Computed values

Within rev-vdW-DF2, atomic N adsorbed on Ru(0001) precovered with 2.9 tmm per nm² (1.02 nm² cell, tmm: trimethylenemethane) is found to have a shortest N–Ru bond length between adsorbate and surface of 1.89 Å.